KTlPtF6 (P-31c)
functional: r²SCAN
K 3p electron count per atom (filled states): 6.0
VBM-referenced center of mass of the occupied K 3p partial DOS: -11.35 eV
Tl 6s electron count per atom (filled states): 1.9
VBM-referenced center of mass of the occupied Tl 6s partial DOS: -2.30 eV
Tl 6p electron count per atom (filled states): 0.3
VBM-referenced center of mass of the occupied Tl 6p partial DOS: -3.81 eV

MgIn5Se8 (F-43m)
functional: r2SCAN+rVV10
In 5s electron count per atom (filled states): 1.1
E_F-referenced center of mass of the occupied In 5s partial DOS: -7.05 eV
In 5p electron count per atom (filled states): 1.6
Se 4p electron count per atom (filled states): 4.6
E_F-referenced center of mass of the occupied Se 4p partial DOS: -3.90 eV

Np2Rh3Ir3 (Pmmm)
functional: r²SCAN
Ir 5d electron count per atom (filled states): 7.8
E_F-referenced center of mass of the occupied Ir 5d partial DOS: -3.00 eV

RbLaMo2O8 (P4/nnc)
functional: r²SCAN
Mo 4d electron count per atom (filled states): 3.4
VBM-referenced center of mass of the occupied Mo 4d partial DOS: -3.53 eV
O 2p electron count per atom (filled states): 4.7
VBM-referenced center of mass of the occupied O 2p partial DOS: -1.81 eV